Computed values

Au(Mg) in periclase (magnesium oxide) (charge +3, atom: Mg with 6 O at 2.03 to 2.17 Å, 3.1 Å from the defect) was studied in PBEsol ΔSCF on r2SCAN geometries (remark: such values missed their lab check, which had only other elements; the frozen core may make Mg's shifts 10 to 20% too large), where its ΔBE(Mg 2p) vs. defect-free bulk equals 1.15 eV.